Computed values

## non-crystalline In-Ga oxide of metal composition In:Ga = 1:5, O atom (bonded to 1 In and 2 Ga; 2.33 Å from the defect) at interstitial H (charge +1; as a hydroxyl; nearest metals Ga at 2.3 Å, In at 2.4 Å, Ga at 2.5 Å, In at 2.7 Å and Ga at 2.8 Å)
LAK on r²SCAN geometries results
remark: such values missed their lab check; a learned potential made the glass
nuclear quadrupole coupling constant C_Q of ¹⁷O: 5.38 MHz

## splitting of surface-bound C2H6 into surface-bound C2H5 and one hydrogen adatom on the molybdenum/silicon-terminated (110) face of tetragonal MoSi2
optB88-vdW//rev-vdW-DF2 results
remark: the same calculation in rev-vdW-DF2 missed its lab check
activation barrier relative to the adsorbed reactant: 0.99 eV
ETS relative to the gas-phase reactant: 0.60 eV

## clean Co(0001) surface, C atom (in C6H14N; bonded to 3 H and C; one of 4 alike) of the adsorbed product of the step SiH3(NiPr2) → SiH3* + NiPr2*, 1.19 nm⁻² coverage
r²SCAN ΔSCF on r²SCAN+rVV10 geometries results
remark: its lab check passed, but had no case like this; the product may have lower forms
C 1s core-level binding energy (CLBE, Fermi-level reference, aligned to one measured peak): 284.45 eV

## Sc,H-codoped t-Hf0.5Zr0.5O2 (P42/nmc) with 6.25% Sc on the cation sublattice and 3.12% H on the anion sublattice, zero stress, one Hf15Zr15Sc2O62H2 special quasirandom structure (SQS)
r²SCAN+rVV10 results
remark: not checked against measurements
direction-averaged optical permittivity: 4.95

## clean Mo(110) surface, C atom (bonded to 2 H, C and P) of intact adsorbed BuPO3H2, 0.65 nm⁻² coverage
r²SCAN ΔSCF on r²SCAN+rVV10 geometries results
remark: not checked against measurements; a charge-transfer final state, so the main line may lie higher
core-level C 1s binding-energy shift (relative to C bonded to 2 H, C and P in gaseous BuPO3H2, after adding the adsorbate-free surface's work function): -0.12 eV
final-state (screening) part of the C 1s shift (relative to C bonded to 2 H, C and P in gaseous BuPO3H2, after adding the adsorbate-free surface's work function): -1.59 eV

## non-crystalline In-Ga oxide of metal composition In:Ga = 1:1, O atom (bonded to 3 In; 3.03 Å from the defect) at an O vacancy with one H 2.6 Å away (charge -1; as H on metal; the missing O was bonded to 2 In and 1 Ga; the metals nearest to the vacant site are Ga at 1.6 Å, In at 1.9 Å, In at 2.0 Å, Ga at 3.6 Å and In at 3.7 Å)
r²SCAN results
remark: not checked against measurements; a learned potential made the glass; metals trap two of the electrons, and in HSE06 such forms are almost never as stable as charge +1; without the cell's charged background, about 0.2 eV higher per unit of positive charge; with the core hole its sign may differ
O 1s binding energy shift without final-state effects, relative to the O average in the defect-free film: -0.45 eV
O 1s binding energy shift without final-state effects, relative to the same atom in the absence of the defect: 0.02 eV

## ZnEt2 adsorbed on bare rutile GeO2(110), coverage 0.93 per nm², intact
r²SCAN+rVV10 results
remark: not checked against measurements; depends on the slab's thickness; at best metastable, as a reacted form is lower in r2SCAN+rVV10
Ead (negative values indicate attraction to the surface): -1.20 eV

## OsSi (space group Pm-3m), free-standing 2.91 nm thick (110) film, 14 atomic layers
RPBE on rescaled r²SCAN geometries results
remark: not checked against measurements
per-atom excess energy E_exc vs. bulk (0 K): 0.089 eV/atom
effective surface energy γ_eff at 0 K (excess energy per nominal area): 1.60 J/m^2